* Mg₄Pd₂Ag₃ (space group P3̄m1), cadmium-on-magnesium substitution (CdMg) (next to 7 Ag, 4 Mg and 3 Pd), 1 in 16: SCAN+rVV10 (remark: doubtful: it includes the strain energy of another functional's geometry) substitution energy 0.46 eV
* Mg14ZrAl (space group Amm2), Ag substituting for Mg (site 5 of 7), 1 in 28: SOGGA substitution energy -0.33 eV
* Ge₅Si (space group P2₁), tin-on-germanium substitution (SnGe) (site 2 of 5), 1 in 20: r2SCAN+SOC (remark: doubtful: it includes the strain energy of another functional's geometry) substitution energy 0.41 eV
* W₂MoVS₈ (space group Imm2), arsenic-on-sulfur substitution (As_S) (site 3 of 4), 1 in 16: rVV10 substitution energy 2.18 eV
* Cd₂Zn₂SeTe₃ (space group C2), iodine-on-tellurium substitution (ITe) (site 1 of 2), 1 in 12: hybrid DFT (HSE06) (remark: doubtful: it includes the strain energy of another functional's geometry) substitution energy 1.35 eV
* TiRu₃RhAl₃ (space group P4mm), molybdenum-on-titanium substitution (MoTi), 1 in 4: DFT (PBEsol) (remark: doubtful) substitution energy 1.95 eV
* Fe₃Ni₅ (space group Cmmm), ruthenium-on-iron substitution (RuFe) (next to 4 Fe and 8 Ni), 1 in 12: DFT (r2SCAN) substitution energy 0.46 eV
* TiV₅Sb₂ (space group P4̄m2), indium-on-antimony substitution (In_Sb), 1 in 8: optB88-vdW (remark: doubtful: it includes the strain energy of another functional's geometry) substitution energy 1.12 eV